With DFT-HSE06, we obtain for yttrium monoselenide (YSe) (Fm-3m) (constrained to the YS lattice) a mean density of states in a window of roughly ±0.2 eV centred on EF of 0.365 states/eV per atom and an average Fermi velocity of 11.36 10⁵ m/s. Calculations on USeAs (P4/nmm) with PET-OMat-S (machine-learned potential) (remark: without LO-TO splitting) yield a maximum zone-center phonon frequency (no LO-TO splitting) of 189 1/cm. With DFT-HSE06, we obtain for CdHgS2 (R3m) (biaxial ε∥ = +1.5%, (10-10) plane) a mean atomic volume of 26.1 Å3/atom. Calculations on SiMnSe4 (C2/m) with rVV10 (remark: without LO-TO splitting) yield a maximum zone-center phonon frequency (no LO-TO splitting) of 346 1/cm. With DFT-PBEsol, we obtain for NaCd4Bi3 (P4/mmm) (remark: without LO-TO splitting) a maximum zone-center phonon frequency (no LO-TO splitting) of 114 1/cm. Calculations on MgZnO2 (I-42d) with DFT (LDA) yield a mean atomic volume of 11.6 Å3/atom. Calculations on Cu4Ge2TeSSe4 (Cm) (biaxial ε∥ = -3%, (010) plane) with HSE12 yield a calculated energy band gap of 1.29 eV. With HISS, we obtain for Pd5Ag2Te (I4mm) (uniaxially strained by +2.4% along [001], zero transverse strain) a mean density of states in a window of roughly ±0.2 eV centred on EF of 0.227 states/eV per atom, an energy relative to the unstrained structure of 4.949 meV per atom and a stress along the uniaxial loading direction (positive for tension) of 3.673 GPa. Calculations on Au7Pt2 (P-31m) with EAM (force field) yield a mean atomic volume of 16.5 Å3/atom. Calculations on Na2NiO2 (Immm) (biaxial ε∥ = -1.5%, (100) plane) with DFT-PBEsol (remark: doubtful) yield a direction-averaged hole mass mh (harmonic mean) of 3.461 m₀. With DFT-r2SCAN, we obtain for In5AlP4As2 (P3m1) (biaxial ε∥ = +3%, (11-20) plane) a mean atomic volume of 26.8 Å3/atom. Experiment gives UIn3 (Pm-3m) a band gap of 0 eV (AuCu3 type, a metal, no gap). Calculations on L12 UIn3 with HISS (remark: not the ground state) yield a calculated energy band gap of 0.00 eV. With DFT-PBEsol, we obtain for VZnHgGa (Pmmm) a mean atomic volume of 15.3 Å3/atom. Calculations on TiNb3B4 (Pmm2) with DFT-r2SCAN yield a mean density of states in a window of roughly ±0.2 eV centred on EF of 0.265 states/eV per atom, a Hill-averaged shear modulus GH of 206.6 GPa, an isotropic Young's modulus in the Voigt–Reuss–Hill (VRH) scheme of 489.3 GPa, a Poisson's ratio from the Hill-averaged bulk and shear moduli of 0.184, a speed of sound (longitudinal, polycrystalline) of 8.825 km s⁻¹ and a speed of sound (shear waves, polycrystal) of 5.490 km s⁻¹. Experimentally, unstrained ZnO (hexagonal, P63mc) has an electron mass of 0.27 m_e (300 K). Calculations on zinc oxide (ZnO) (biaxial ε∥ = +1.2%, (10-10) plane) with DFT-HSE06 yield a conduction-band effective mass of 0.24 m₀. Calculations on MgSn3N (Pm-3m) with DFT-r2SCAN yield a ΔHf of 0.53 eV/atom. Calculations on C20H12As4S4 (C2/c) with rVV10 yield a conduction-band effective mass of 2.81 m₀. Calculations on IrRhZnAl (P4222) with DFT-r2SCAN yield a mean atomic volume of 13.3 Å3/atom. With optB88-vdW+SOC, we obtain for MnIr2Ge (Fm-3m) a mean density of states in a window of roughly ±0.2 eV centred on EF of 0.679 states/eV per atom, a max. atomic spin moment ms of 3.568 Bohr magnetons and a largest magnitude of the atomic orbital moment μL of 0.063 Bohr magnetons. With DFT-r2SCAN, we obtain for titanium digermanide (TiGe2) (I4/mmm) (remark: doubtful: the cell is unstable against strain in DFT) a second-order elastic constant C11 of 98.62 GPa, a second-order elastic constant C12 of 146.7 GPa, a second-order elastic constant C13 of 85.68 GPa, a second-order elastic constant C33 of 212.4 GPa and a second-order elastic constant C44 of 95.75 GPa. With DFT-PBEsol, we obtain for HfPd3Si5 (Imm2) a calculated energy band gap of 0.00 eV. Calculations on Hf2Fe2Ir2AlGa (P-4m2) with DFT-HSE06 yield a strong-absorption onset (α = 10 μm⁻¹) of 1.456 eV, a R(589 nm) of 51.03 %, a refractive index at 589 nm of 5.706, an extinction coefficient k at 589 nm of 1.282, a refractive index at 193 nm of 2.178 and an extinction coefficient k at 193 nm of 2.611. Calculations on Ge2H12B2N2 (P21/c) (at 4 GPa) with DFT (LDA) yield a direction-averaged hole mass mh (harmonic mean) of 1.431 m₀. Calculations on Mn2Al (P-62m) with AM05+SOC yield a magnetic moment of 0.93 Bohr magnetons per atom. Calculations on C4H12Br4FeAs (F-43m) (at 2 gigapascals) with DFT (LDA) yield a calculated energy band gap of 0.72 eV. Calculations on Co4Ni3Cu (P2/m) with SCAN+rVV10 yield a magnetic moment of 1.18 Bohr magnetons per atom. With DFT-r2SCAN, we obtain for In5P4Sb (I-4m2) (uniaxial strain ∥ [001]: -1.5%) an energy relative to the unstrained structure of 1.053 meV per atom and a stress along the uniaxial loading direction (positive for tension) of -0.796 GPa. With DFT-HSE06, we obtain for Cr3NbHf2N6 (P3m1) a magnetic moment of 0.59 Bohr magnetons per atom. Calculations on cobalt metastannate (CoSnO3) (R-3) with DFT (LDA) yield a magnetic moment of 0.60 Bohr magnetons per atom. Calculations on Zr2BC (Cmcm) with DFT-PBEsol yield a Debye characteristic temperature from elastic data of 652.3 K. With SevenNet-l3i5 (machine-learned potential), we obtain for BaVMnP2 (I-4m2) (-1.5% biaxial strain in the (001) plane) an energy relative to the unstrained structure of 3.001 meV per atom and an avg. in-plane stress (+ = tension) of -1.705 GPa. Experiment gives unstrained As2Te3 (C2/m) an electron mass of 0.36 m_e (300 K). With r²SCAN+D3(BJ), we obtain for alpha-As2Te3 (C2/m) (+3% uniaxial strain along [001], other dimensions held) a conduction-band effective mass of 0.12 m₀.